First-principles data

Task: estimate the PBEsol ΔSCF on r2SCAN+rVV10 geometries result for a Si atom (bonded to C and 3 Cl, and to O of the surface) of intact adsorbed Si(nPr)Cl3 on amorphous Al2O3 with 7.2 OH per nm² (coverage 0.90 per nm²) (remark: not checked against measurements; one small patch, and a learned potential made the glass; the surface is metastable, as it has a lower form; at best metastable, as a reacted form is lower; a bond of the surface opens).
Answer: core-level Si 2p3/2 binding-energy shift (relative to Si bonded to C and 3 Cl in gaseous Si(nPr)Cl3) -0.99 eV

Q: What does r2SCAN ΔSCF on r2SCAN+rVV10 geometries give for a Si atom (in Cl4HOSi2; bonded to 3 Cl and Si) of the adsorbed product of the step O-Si(SiCl3)Cl2* + H2O → O-Si(SiCl3)Cl(OH)* + HCl (earlier: Si2Cl6 binds at O-H and loses Cl as HCl; SiCl3 = trichlorosilyl) on amorphous SiO2 bearing 4.1 OH groups per square nanometer (0.69 nm⁻² coverage) (remark: not checked against measurements; one small patch, and a learned potential made the glass; the surface is metastable, as it has a lower form; the product may have lower forms)?
A: The core-level Si 2p3/2 binding-energy shift (relative to Si bonded to 3 Cl and Si in gaseous Si2Cl6) is -0.66 eV, the initial-state part of the Si 2p3/2 shift (relative to Si bonded to 3 Cl and Si in gaseous Si2Cl6) is -0.17 eV and the final-state (screening) part of the Si 2p3/2 shift (relative to Si bonded to 3 Cl and Si in gaseous Si2Cl6) is -0.49 eV.

Task: estimate the r2SCAN ΔSCF on r2SCAN+rVV10 geometries result for a Si atom (bonded to 4 F, and to N of the surface) of intact adsorbed SiF4 on a-Si3N4 with 4.3 NH2 sites and 4.3 NH sites per nm² of surface (0.86 nm⁻² coverage) (remark: not checked against measurements; one small patch, and a learned potential made the glass; the surface is metastable, as it has a lower form; at best metastable, as a reacted form is lower).
Answer: core-level Si 2p3/2 binding-energy shift (relative to Si bonded to 4 F in gaseous SiF4) -3.66 eV, initial-state part of the Si 2p3/2 shift (relative to Si bonded to 4 F in gaseous SiF4) -1.81 eV and final-state (screening) part of the Si 2p3/2 shift (relative to Si bonded to 4 F in gaseous SiF4) -1.85 eV

Task: estimate the r2SCAN ΔSCF on r2SCAN+rVV10 geometries result for a Si atom (bonded to N and 3 C; one of 2 alike) of intact adsorbed SiMe3(NHSiMe3) on clean (100) surface of silicon with p(2×2) ordering of buckled dimers (0.85 nm⁻² coverage) (remark: not checked against measurements; at best metastable, as a reacted form is lower).
Answer: core-level Si 2p3/2 binding-energy shift (relative to Si bonded to N and 3 C in gaseous SiMe3(NHSiMe3)) 0.78 eV, initial-state part of the Si 2p3/2 shift (relative to Si bonded to N and 3 C in gaseous SiMe3(NHSiMe3)) 2.26 eV and final-state (screening) part of the Si 2p3/2 shift (relative to Si bonded to N and 3 C in gaseous SiMe3(NHSiMe3)) -1.48 eV

Task: estimate the r2SCAN ΔSCF on r2SCAN+rVV10 geometries result for a Si atom (in HISi; bonded to H and I, and to O and Ru of the surface) of reacted SiH2I2 (split into HISi (on O and Ru), H (on Ru) and I (on Ru)) on Ru(0001)-(2×2) with 0.25 ML of O in hcp sites (0.99 nm⁻² coverage) (remark: not checked against measurements; other products may be lower).
Answer: core-level Si 2p3/2 binding-energy shift (relative to Si bonded to 2 H and 2 I in gaseous SiH2I2, after adding the adsorbate-free surface's work function) -2.79 eV, initial-state part of the Si 2p3/2 shift (relative to Si bonded to 2 H and 2 I in gaseous SiH2I2, after adding the adsorbate-free surface's work function) -0.37 eV and final-state (screening) part of the Si 2p3/2 shift (relative to Si bonded to 2 H and 2 I in gaseous SiH2I2, after adding the adsorbate-free surface's work function) -2.42 eV

Task: estimate the RPBE ΔSCF on r2SCAN+rVV10 geometries result for a Si atom (bonded to N and 3 C; one of 2 alike) of intact adsorbed SiMe3(NHSiMe3) on pristine Mo(110) (0.89 nm⁻² coverage) (remark: not checked against measurements; the hole is probably overscreened in this small cell).
Answer: core-level Si 2p3/2 binding-energy shift (relative to Si bonded to N and 3 C in gaseous SiMe3(NHSiMe3), after adding the adsorbate-free surface's work function) -0.15 eV

Q: What does HSE06 ΔSCF on r2SCAN+rVV10 geometries give for a Si atom (in H3OSi; bonded to 2 H and O, and to O of the surface) of the adsorbed product of the step O-SiH3* + H2O → O-SiH2(OH)* + H2 (earlier: SiH3(NiPr2) binds at O-H and loses NiPr2 as HNiPr2) on amorphous InGaZnO4 bearing 6.9 OH groups per square nanometer (0.86 nm⁻² coverage) (remark: not checked against measurements; one small patch, and a learned potential made the glass; the surface is metastable, as it has a lower form; the product may have lower forms)?
A: The core-level Si 2p3/2 binding-energy shift (relative to Si bonded to 3 H and N in gaseous SiH3(NiPr2)) is -0.13 eV.